DFT results

[r²SCAN] amorphous InGaZnO4 of low density (5.53 g/cm³), O atom (bonded to 1 Ga and 2 Zn at 1.81 to 1.93 Å), defect-free, quenched sample 8 (remark: such values missed their lab check; a learned potential made the glass): ¹⁷O C_Q = 4.35 MHz, electric field gradient asymmetry parameter = 0.78